We ran scalar-relativistic r²SCAN on the neon–tantalum neutral-atom pair in isolation (projectile: Ne, target: Ta at rest, energy: lab frame, scattering: classical, potential: repulsive part, state: lowest found) (remark: not checked against measurements) and found that its cross-section for nuclear stopping at an energy of 111 eV is 65.6 eV Å², its cross-section for nuclear stopping at an energy of 333 eV is 117 eV Å², its cross-section for nuclear stopping at an energy of 1112 eV is 205 eV Å² and its cross-section for nuclear stopping at an energy of 3335 eV is 306 eV Å².
When an In atom (bonded to 6 O at 2.15 to 2.49 Å; 3.1 Å from the defect's centre; 0.7 Å into the amorphous InGaZn4O7 from the interface) at an O vacancy with added 2 F (charge 0; 0.9 Å into the amorphous Al2O3 from the interface) in a stack of bilayer of a-Al2O3 on top of a-InGaZn4O7 is calculated with r²SCAN ΔSCF on HSE06 geometries (remark: atoms' shifts narrowly missed their lab check; one small model of the interface), the defect-induced shift in the In 3d binding energy of the same atom is 0.22 eV.
When a 4-layer stack of InSe in AbbA BccB AbbA BccB stacking (sites lettered from the bottom, anions in capitals) is calculated with rev-vdW-DF2 (remark: not checked against measurements), the atom-averaged electrostatic potential of layer 2 minus that of layer 1 (counting from the bottom) is 10.3 mV, the atom-averaged electrostatic potential of layer 3 minus that of layer 2 (counting from the bottom) is 12.5 mV and the atom-averaged electrostatic potential of layer 4 minus that of layer 3 (counting from the bottom) is -30.6 mV.
When F at the fcc Ir Σ9 (221)[1-10] symmetric tilt GB (solute at its minimum-energy site, area per solute 0.89 nm²) is calculated with r2SCAN meta-GGA, the shortest F-Ir distance from the solute is 2.01 angstrom, the net Bader charge of the F solute is -0.66 e and the Voronoi volume of the F solute is 15.9 Å3.
We ran r²SCAN-D4//PBE0-D3(BJ) on the gas-phase reaction TaH5 + HF → TaH4F + H2 and found that its reaction enthalpy ΔHr at T = 298 K is -231.4 kJ/mol.
We ran PBE0-D4//rev-vdW-DF2 on solid Ni(C6H9O2)2 (C6H9O2 has SMILES CC(=O)C(C)=C(C)[O-]) (molecular solid crystallizing in P-1, primitive cell containing 1 formula unit) (remark: the same calculation in rev-vdW-DF2 missed its lab check on differences between like compounds; a free molecule has an imaginary mode) and found that its sublimation energy excluding zero-point and thermal contributions is 128.9 kJ/mol, its enthalpy change on sublimation at 298 K is 123.6 kJ/mol and its dispersion component (D4) of the static energy of sublimation is 132.0 kJ/mol.
When the aqueous reaction of the HF2⁻ ion with Sn(OH)3-NHSn(OH)3 (a model cluster for the oxidised surface of tin nitride) that breaks the Sn–N bond (3 additional explicit H₂O, etchant at 1 mol L⁻¹, path starting with binding of the new group at the metal center) is calculated with B3LYP-D4/C-PCM (remark: this method missed its lab check; the metal has fewer neighbors than in many solids, so may react far more easily than its film; the metal may hold too few waters; ωB97M-V's barriers on metals are below measured ones; forms with a further bridge, which can be much lower, were left out), the rise in G at 25 °C evaluated between the same two points as the ωB97M-V barrier is 52.6 kJ/mol.
We ran transition-state theory on rev-vdW-DF2//r²SCAN+rVV10 on MoCl5 adsorbed on a full inhibitor layer of butylphosphonic acid (bound by BuPO3H2 + OH* → PC4H10O3* + H2O; 4.7 per nm²) on amorphous Ta2O5 film surface with an areal OH density of 4.7/nm² (lateral cell area 1.27 nm², under 10 Pa of gas) (remark: not checked against measurements; one patch of a glass that a learned potential made; the slab has a lower form; with estimated vibrations) and found that its base-10 logarithm of the equilibrium fractional coverage of the intact adsorbate at 400 °C, without reactions is -9.5.